First-principles data

CSe3Ta3 (space group R-3, #148) was studied in vdW-DF3-opt2, where its formation energy per atom equals -0.73 eV atom⁻¹. Within HSE06, a neutral tantalum vacancy defect (site 2 of 2) in N6NbTa2V3 (space group P-6, #174) (supercell size: 36 atoms, reference: pure elements) (remark: doubtful: it includes the strain energy of another functional's geometry) is found to have an E_form of 5.36 eV. Ge2MoSi4Ta2 (space group C2, #5) was studied in r²SCAN, where its formation energy per atom equals -0.31 eV atom⁻¹. the F6IrK (11-20) surface (space group R-3m, #166) (thickness t = 11.4 Å) was studied in HSE06, where its calculated bandgap energy equals 1.49 eV. ordered CuFeCoSn0.5Ge1.5 (space group Pmm2, #25) was studied in PET-OMat-S (machine-learned potential), where its formation energy per atom equals -0.08 eV atom⁻¹. the RhY2Zn6 (11-20) surface (space group P-3m1, #164) (thickness t = 5.6 Å) was studied in HSE06, where its calculated bandgap energy equals 0.00 eV. Within BEEF-vdW, vanadium-site tantalum (site 3 of 5) in RuV11 (space group C2/m, #12) (1-in-22 replacement) is found to have a mean density of states in a window of roughly ±0.4 eV centred on E_F of 1.322 states/eV per atom. the Sc2TiZn6 (10-10) surface (space group P6/mmm, #191) (thickness t = 12.8 Å) was studied in r²SCAN, where its average nearest-neighbor distance equals 2.605 Å, its geometric slab thickness excluding atomic radii equals 10.72 Å and its smallest interatomic separation equals 2.443 Å.